Crystal, Symmetry, System, Method, Length of lattice vector a [Å], c lattice constant [Å], D_calc [g/cc], Average distance from each atom to its closest neighbor [Å], Shortest Cu–neighbor distance in the first coordination shell [Å], Distance from copper to the furthest atom in its first coordination sphere [Å]
HfZr₅Rh₄Cu₂, "I4mm, No. 107", (110) in-plane biaxial strain of +4.5%, r²SCAN, 4.624, 20.10, 9.124, 2.831, 2.802, 3.466